{"compound": "Pd2Pt4Ge3", "space_group": "Amm2", "system": "+2% uniaxial strain along [010]", "method": "optB86b-vdW", "average DOS within approximately ±0.2 eV of the Fermi level [states/eV per atom]": 0.235}
{"compound": "cubic CoTa", "space_group": "Pm-3m", "system": "biaxial ε_∥ = -1%, (001) plane", "method": "r2SCAN", "remark": "not the ground state", "average DOS within approximately ±0.2 eV of the Fermi level [states/eV per atom]": 0.313, "mean magnitude of the group velocity on the Fermi surface [10⁵ m/s]": 4.727, "spin polarisation in the vicinity of the Fermi level [%]": 38.19, "largest local spin magnetic moment μ_spin [μB]": 1.671, "orbital magnetic moment μ_L of the most magnetic species [μB]": 0.095, "strain energy [meV/atom]": 2.958}
{"compound": "rhombohedral Bi2CaHg2Na2", "space_group": "R-3m", "system": "(0001) plane strained biaxially by +2%, remaining dimensions unchanged", "method": "r2SCAN", "average DOS within approximately ±0.2 eV of the Fermi level [states/eV per atom]": 0.322, "strain energy [meV/atom]": 5.564, "average in-plane normal stress (+ tensile, − compressive) [GPa]": 1.460}
{"compound": "monoclinic Mo3Ti4", "space_group": "C2/m", "method": "PBEsol", "average DOS within approximately ±0.2 eV of the Fermi level [states/eV per atom]": 1.308}